Formula & Case & Method & Remark & Result \\
\hline
a-InGaZnO$_4$ (low density, 4.75 g/cc) & Ga atom (bonded to 4 O; 3.04 Å from the defect) at interstitial H (charge -1; as a hydroxyl; nearest metals In at 2.6 Å, Zn at 2.7 Å, In at 2.7 Å, Ga at 3.0 Å and Ga at 3.1 Å) & LAK on r2SCAN geometries & such values missed their lab check; a learned potential made the glass; metals trap two of the electrons, and in HSE06 such forms are almost never as stable as charge +1; the sign means little, as η is near 1 & ⁷¹Ga quadrupole coupling C_Q (eQV_zz/h) 9.1 MHz \\
amorphous multicomponent oxide with In, Ga and Zn cations in a mole ratio of 4:2:3 & Ga atom (neighbours O at 1.79, 1.81, 1.87 and 1.88 Å; nearest metal Ga at 2.94 Å; 2.78 Å from the defect) at interstitial H (charge +1; as a hydroxyl; nearest metals Zn at 2.5 Å, Zn at 2.5 Å, In at 2.5 Å, Ga at 2.8 Å and Ga at 2.8 Å) & LAK on r2SCAN geometries & such values missed their lab check; a learned potential made the glass & ⁷¹Ga quadrupole coupling C_Q (eQV_zz/h) -21.5 MHz; η$_Q$ 0.84 \\
amorphous form of Ga$_2$O$_3$ & Ga atom (bonded to 5 O; 3.38 Å from the defect) at an O vacancy holding two H (charge 0; as two H on metals; the missing O was bonded to 3 Ga; nearest metals Ga at 1.8 Å, Ga at 1.8 Å, Ga at 2.5 Å, Ga at 3.1 Å and Ga at 3.5 Å) & LAK on r2SCAN geometries & such values missed their lab check; a learned potential made the glass & ⁷¹Ga quadrupole coupling C_Q (eQV_zz/h) -15.6 MHz \\
amorphous multicomponent oxide with In, Ga and Zn cations in a mole ratio of 1:2:1 & Ga atom (bonded to 5 O; 2.75 Å from the defect) at interstitial H (charge -1; as H on metal; nearest metals Ga at 1.6 Å, Zn at 2.1 Å, Ga at 2.7 Å, Ga at 3.1 Å and Ga at 3.2 Å) & LAK on r2SCAN geometries & such values missed their lab check; a learned potential made the glass; usually not the lowest form at this charge; includes a lasting rearrangement of the glass & ⁷¹Ga quadrupole coupling C_Q (eQV_zz/h) -15.9 MHz \\